Simulation summary

slab model of the orthorhombic Pca21 ZrO₂ (010) surface (free-standing, 6 cation layers), c-axis polarization, 3 H₂O added to each side of the slab, in-plane cell area 27 Å²; r2SCAN+rVV10 (remark: not checked against measurements); ⟨d_bond⟩ in cation layer 1 from the surface (both faces averaged) 2.144 angstrom; ⟨d_bond⟩ in cation layer 2 from the surface (both faces averaged) 2.149 angstrom; ⟨d_bond⟩ in cation layer 3 from the surface (both faces averaged) 2.150 angstrom